Within r²SCAN-L, a neutral Ta vacancy (V_Ta) (next to 3 S and 3 Se) in TaMoSSe3 in P3m1, trigonal (48-atom cell, from the pure elements) (remark: doubtful: it includes the strain energy of another functional's geometry) is found to have a defect formation energy of 3.95 eV.

Within DFT (PBEsol), a neutral Sn vacancy (site 1 of 5) in Si7Ge2Sn5 in P1 (42-atom cell, from the pure elements) (remark: doubtful) is found to have a defect formation energy of 1.45 eV.

Within hybrid DFT (HSE06), neutral antisite Se on the Te sublattice (Se_Te) (site 2 of 3) in Cd6S2SeTe3 in P3m1, trigonal (36-atom cell, from the pure elements) (remark: doubtful: it includes the strain energy of another functional's geometry) is found to have a defect formation energy of -0.46 eV.

A neutral Rh vacancy (V_Rh) (8-fold site) in Rh3CuAl2 in P4/mmm, tetragonal (24-atom cell, from the pure elements) was studied in DFT (r2SCAN), where its defect formation energy equals 1.58 eV.

Within optB86b-vdW, a neutral P vacancy in PBr5 in Pbcm (48-atom cell, Br-rich) (remark: doubtful: it includes the strain energy of another functional's geometry) is found to have a defect formation energy of -1.05 eV.

Neutral C in an interstitial position (C_i) in Ag9Al2Sn in P4/mmm, tetragonal (24-atom cell, from the pure elements) was studied in DFT (r2SCAN), where its defect formation energy equals 2.80 eV.

Within optPBE-vdW, a neutral Ba interstitial in Ba2Sr3Ca4 in C2/m (36-atom cell, from the pure elements) (remark: doubtful: it includes the strain energy of another functional's geometry) is found to have a defect formation energy of 1.13 eV.

Neutral antisite Zn on the Y sublattice (Zn_Y) (next to 4 Cu, 3 Ga and 1 Zn) in Y4Cu2ZnGa in R-3m, rhombohedral (32-atom cell, from the pure elements) was studied in DFT (PBEsol), where its defect formation energy equals 0.92 eV.

Within MACE-MPA-0 (machine-learned potential), neutral antisite Rh on the Ir sublattice (Rh_Ir) in Mo2IrRh5 in Amm2, orthorhombic (32-atom cell, from the pure elements) is found to have a defect formation energy of 0.14 eV.

A neutral In vacancy (V_In) (site 4 of 5) in In5GaP3As3 in Pmm2, orthorhombic (24-atom cell, from the pure elements) was studied in MACE-MPA-0 (machine-learned potential), where its defect formation energy equals 2.76 eV.

Within MACE-MPA-0 (machine-learned potential), a neutral Nb-on-Ta antisite (site 2 of 2) in Ta2NbWSi8 in P2/m (24-atom cell, from the pure elements) is found to have a defect formation energy of -0.26 eV.

A neutral P vacancy (site 4 of 5) in Ga5AlP5Sb in Pmm2 (24-atom cell, from the pure elements) was studied in r²SCAN+D4, where its defect formation energy equals 3.11 eV.

A neutral Ga vacancy (V_Ga) (7-fold site) in Y3Cu2Ga7 in C2/m, monoclinic (36-atom cell, from the pure elements) was studied in hybrid DFT (HSE06) (remark: doubtful: it includes the strain energy of another functional's geometry), where its defect formation energy equals 1.68 eV.

Within DFT (r2SCAN), a neutral S vacancy (V_S) (site 1 of 3) in HgZn3S3Te in R3m, rhombohedral (32-atom cell, from the pure elements) (remark: doubtful) is found to have a defect formation energy of 2.10 eV.

Within r²SCAN+D3(BJ), a neutral P vacancy (V_P) (next to 3 Ga and 1 In) in In3Ga4P4As3 in R3m, rhombohedral (42-atom cell, from the pure elements) (remark: doubtful: it includes the strain energy of another functional's geometry) is found to have a defect formation energy of 3.42 eV.

Within vdW-DF-cx, a neutral Ru vacancy in TaRuCo2 in I4/mmm (32-atom cell, from the pure elements) (remark: doubtful: it includes the strain energy of another functional's geometry) is found to have a defect formation energy of 2.30 eV.

Neutral O in an interstitial position (O_i) in Ca2Ag3Ga4Al in P-4m2, tetragonal (30-atom cell, from the pure elements) was studied in BEEF-vdW (remark: doubtful: it includes the strain energy of another functional's geometry), where its defect formation energy equals -3.02 eV.

A neutral Hf vacancy (V_Hf) in Hf3CrAl3Ge2 in P31m, trigonal (27-atom cell, from the pure elements) was studied in MACE-MPA-0 (machine-learned potential), where its defect formation energy equals 2.38 eV.

Neutral O in an interstitial position (O_i) in Sc4ZrCu in P4/mmm, tetragonal (24-atom cell, from the pure elements) was studied in DFT (r2SCAN), where its defect formation energy equals -6.41 eV.

Within PET-OMat-S (machine-learned potential), a neutral Au vacancy in Au4In in C2/m (30-atom cell, Au-rich) is found to have a defect formation energy of 0.20 eV.

Neutral antisite P on the S sublattice (P_S) in Cs2Al2P2S in C2/m, monoclinic (35-atom cell, from the pure elements) was studied in DFT-LDA (remark: doubtful: it includes the strain energy of another functional's geometry), where its defect formation energy equals 2.83 eV.

Within TM, neutral interstitial Te (Te_i) in La8PtAs3Te4 in R-3m, rhombohedral (32-atom cell, from the pure elements) (remark: doubtful: it includes the strain energy of another functional's geometry) is found to have a defect formation energy of -1.81 eV.

Within DFT (PBEsol), a neutral Ba vacancy (V_Ba) (next to 3 Ir and 3 Zn) in Ba4IrCuZn2 in P-6m2, hexagonal (32-atom cell, from the pure elements) (remark: doubtful) is found to have a defect formation energy of 2.20 eV.

Within DFT (r2SCAN), a neutral Ca vacancy (next to 12 Ca) in Ca4La in R-3m (35-atom cell, Ca-rich) is found to have a defect formation energy of 1.17 eV.

Within PET-OMat-S (machine-learned potential), neutral antisite Al on the Nb sublattice (Al_Nb) in Nb2Cr3Al in R-3m, rhombohedral (24-atom cell, from the pure elements) is found to have a defect formation energy of 0.46 eV.

Within DFT (r2SCAN), a neutral F vacancy (Vac_F) in K2VFCl4 in P4/mmm, tetragonal (32-atom cell, from the pure elements) is found to have a defect formation energy of 4.84 eV.

Neutral antisite Ca on the Pd sublattice (Ca_Pd) (site 3 of 3) in Ca6Pd5Ag in Cmmm, orthorhombic (36-atom cell, from the pure elements) was studied in hybrid DFT (HSE06) (remark: doubtful: it includes the strain energy of another functional's geometry), where its defect formation energy equals 2.40 eV.

A neutral Ni vacancy (V_Ni) in Ni2CuSn in P4/mmm, tetragonal (32-atom cell, from the pure elements) was studied in DFT (r2SCAN), where its defect formation energy equals 0.74 eV.

A neutral S vacancy (V_S) (site 1 of 7) in CdZn7S7Se in Pm, monoclinic (32-atom cell, from the pure elements) was studied in r²SCAN+rVV10, where its defect formation energy equals 4.30 eV.

A neutral Cd vacancy (V_Cd) (next to 2 S and 2 Te) in CdHgSTe in Pm, monoclinic (24-atom cell, from the pure elements) was studied in rev-vdW-DF2 (remark: doubtful: it includes the strain energy of another functional's geometry), where its defect formation energy equals 2.11 eV.

Within hybrid DFT (HSE06), a neutral Si vacancy (V_Si) (site 8 of 9) in Ge5Si9C2 in Pm, monoclinic (32-atom cell, from the pure elements) (remark: doubtful: it includes the strain energy of another functional's geometry) is found to have a defect formation energy of 1.81 eV.

Within hybrid DFT (HSE06), neutral antisite As on the Al sublattice (As_Al) (site 2 of 5) in In2Al5As6Sb in Cm, monoclinic (42-atom cell, from the pure elements) (remark: doubtful: it includes the strain energy of another functional's geometry) is found to have a defect formation energy of 2.63 eV.